Clᵢ diffusion in copper dialuminide (CuAl₂) (I4/mcm) was studied in RPBE on rescaled r2SCAN geometries (remark: not checked against measurements), where its migration barrier for diffusion along [001] (without zero-point energy) equals 0.82 eV and its migration barrier for diffusion along [001] (with zero-point energy from r2SCAN) equals 0.80 eV.

Within r2SCAN, Heᵢ diffusion in tantalum nitride (TaN) (P-6m2) (remark: not checked against measurements) is found to have a migration barrier for diffusion along [001] (without zero-point energy) of 1.07 eV and a migration barrier for diffusion along [001] (with zero-point energy) of 1.00 eV.